DFT results

A Ga atom (bonded to 4 O; 3.23 Å from the defect) at interstitial H (charge -1; as a hydroxyl; nearest metals Ga at 2.4 Å, Ga at 2.5 Å, Ga at 2.8 Å, In at 2.9 Å and In at 3.2 Å) in In-Ga-O in the amorphous phase (In:Ga at. ratio 1:2) was studied in r2SCAN meta-GGA (remark: not checked against measurements; a learned potential made the glass; metals trap two of the electrons, and in HSE06 such forms are almost never as stable as charge +1; includes a lasting rearrangement of the glass; without the cell's charged background, about 0.2 eV higher per unit of positive charge; with the core hole its sign may differ), where its Ga 1s XPS binding energy shift (initial-state approximation) referenced to the mean of all Ga sites in the defect-free film equals -0.57 eV and its initial-state chemical shift of the Ga 1s XPS binding energy from the same atom's defect-free value equals 0.02 eV.
Within r2SCAN meta-GGA, a Ga atom (bonded to 5 O; to 4 O without the defect; 2.29 Å from the defect) (the lower in shift of 2 such) at interstitial H (charge -1; as a hydroxyl; nearest metals Ga at 2.3 Å, Ga at 2.3 Å, Zn at 3.0 Å, Ga at 3.0 Å and Ga at 3.1 Å) in Ga-Zn-O in the amorphous phase (Ga:Zn at. ratio 5:1) (remark: not checked against measurements; a learned potential made the glass; the structure isn't a minimum in HSE06; metals trap two of the electrons; without the cell's charged background, about 0.2 eV higher per unit of positive charge; with the core hole its sign may differ) is found to have a Ga 1s XPS binding energy shift (initial-state approximation) referenced to the mean of all Ga sites in the defect-free film of -0.45 eV and an initial-state chemical shift of the Ga 1s XPS binding energy from the same atom's defect-free value of -0.05 eV.
Within r2SCAN meta-GGA, a Ga atom (bonded to 4 O; to 5 O without the defect; 3.14 Å from the defect) at interstitial H (charge -1; as a hydroxyl; nearest metals In at 2.6 Å, Ga at 2.6 Å, In at 2.7 Å, Ga at 2.8 Å and In at 2.8 Å) in amorphous In-Ga-Zn oxide (In:Ga:Zn = 2:3:1) (remark: not checked against measurements; a learned potential made the glass; metals trap two of the electrons, and in HSE06 such forms are almost never as stable as charge +1; includes a lasting rearrangement of the glass; without the cell's charged background, about 0.2 eV higher per unit of positive charge; with the core hole its sign may differ) is found to have a Ga 1s XPS binding energy shift (initial-state approximation) referenced to the mean of all Ga sites in the defect-free film of 0.05 eV and an initial-state chemical shift of the Ga 1s XPS binding energy from the same atom's defect-free value of -0.24 eV.
A Ga atom (bonded to 4 O; 3.34 Å from the defect) (the higher in shift of 2 such) at an O vacancy (charge +2; the missing O was bonded to 2 In and 1 Ga; nearest metals In at 2.3 Å, In at 2.3 Å, Ga at 3.2 Å, Ga at 3.3 Å and Ga at 3.3 Å) in amorphous In-Ga-Zn-O (In:Ga:Zn = 1:1:2) was studied in r2SCAN meta-GGA (remark: not checked against measurements; a learned potential made the glass; includes a lasting rearrangement of the glass; without the cell's charged background, about 0.2 eV higher per unit of positive charge; with the core hole its sign may differ), where its Ga 1s XPS binding energy shift (initial-state approximation) referenced to the mean of all Ga sites in the defect-free film equals 0.49 eV and its initial-state chemical shift of the Ga 1s XPS binding energy from the same atom's defect-free value equals 0.47 eV.
Within r2SCAN meta-GGA, a Ga atom (bonded to 4 O; 2.92 Å from the defect) at interstitial H (charge -1; as H on metal; nearest metals Ga at 1.5 Å, Ga at 2.2 Å, Ga at 2.7 Å, Ga at 2.8 Å and Ga at 2.9 Å) in Ga2O3 in the amorphous state (remark: not checked against measurements; a learned potential made the glass; usually not the lowest form at this charge; without the cell's charged background, about 0.2 eV higher per unit of positive charge; with the core hole its sign may differ) is found to have a Ga 1s XPS binding energy shift (initial-state approximation) referenced to the mean of all Ga sites in the defect-free film of 0.34 eV and an initial-state chemical shift of the Ga 1s XPS binding energy from the same atom's defect-free value of 0.32 eV.
Within r2SCAN meta-GGA, a Ga atom (with a share of the trapped electrons; neighbours O at 1.91, 1.94 and 1.95 Å; nearest metal In at 2.72 Å; 3.99 Å from the defect) at an O vacancy holding one H (charge -1; as H on metal; the missing O was bonded to 2 In and 1 Ga; nearest metals Ga at 1.9 Å, In at 2.1 Å, In at 2.3 Å, In at 3.2 Å and Ga at 3.3 Å) in In-Ga-O in the amorphous phase (In:Ga at. ratio 2:1) (remark: not checked against measurements; a learned potential made the glass; metals trap two of the electrons, and in HSE06 such forms are almost never as stable as charge +1; without the cell's charged background, about 0.2 eV higher per unit of positive charge; with the core hole its sign may differ) is found to have a Ga 1s XPS binding energy shift (initial-state approximation) referenced to the mean of all Ga sites in the defect-free film of 0.23 eV and an initial-state chemical shift of the Ga 1s XPS binding energy from the same atom's defect-free value of -0.05 eV.
Within r2SCAN meta-GGA, a Ga atom (neighbours O at 1.88, 1.89, 1.99 and 2.23 Å; H at 1.64 Å; nearest metal Zn at 2.93 Å; 1.64 Å from the defect) at an O vacancy with one H 3.7 Å away (charge -1; as H on metal; the missing O was bonded to 1 In, 1 Ga and 1 Zn; the metals nearest to the vacant site are In at 2.2 Å, In at 2.6 Å, Ga at 3.3 Å, Zn at 3.6 Å and Ga at 3.8 Å) in amorphous In-Ga-Zn-O (In:Ga:Zn = 2:1:1) (remark: not checked against measurements; a learned potential made the glass; it may ionize in a larger cell; metals trap two of the electrons, and in HSE06 such forms are almost never as stable as charge +1; includes a lasting rearrangement of the glass; without the cell's charged background, about 0.2 eV higher per unit of positive charge; with the core hole its sign may differ) is found to have a Ga 1s XPS binding energy shift (initial-state approximation) referenced to the mean of all Ga sites in the defect-free film of -0.18 eV and an initial-state chemical shift of the Ga 1s XPS binding energy from the same atom's defect-free value of 0.13 eV.
Within r2SCAN meta-GGA, a Ga atom (bonded to 5 O; 3.47 Å from the defect) at interstitial H (charge -1; as a hydroxyl; nearest metals Zn at 2.3 Å, Ga at 2.3 Å, In at 2.5 Å, Ga at 2.8 Å and Ga at 3.0 Å) in amorphous In-Ga-Zn-O (In:Ga:Zn = 1:4:1) (remark: not checked against measurements; a learned potential made the glass; metals trap two of the electrons, and in HSE06 such forms are almost never as stable as charge +1; without the cell's charged background, about 0.2 eV higher per unit of positive charge; with the core hole its sign may differ) is found to have a Ga 1s XPS binding energy shift (initial-state approximation) referenced to the mean of all Ga sites in the defect-free film of -0.39 eV and an initial-state chemical shift of the Ga 1s XPS binding energy from the same atom's defect-free value of -0.07 eV.